DD-RSH-CAM run on alpha-aluminum fluoride [R-3c, no. 167], erbium replacing aluminum (Er_{Al}) finished: FWHM at 300 K of the luminescence from electron capture by a centre of charge +1 = 1.06 eV
DD-r²SCAN run on β-Ga2O3 [C2/m], P on O's site, on the O site with 4 Ga neighbours at a mean 2.01 Å, and after taking an electron on the O site with 3 Ga neighbours at a mean 1.87 Å, net spin 0 μB at charge +7 and 1 μB at charge +6 (remark: it has rearranged away from the named sites; the same atoms are lower as another defect; one charge is never the lowest (negative U); an unsure charge correction) finished: (+7/+6) defect level above the top of the valence band = 2.34 eV, (+7/+6) defect level below the bottom of the conduction band = 3.21 eV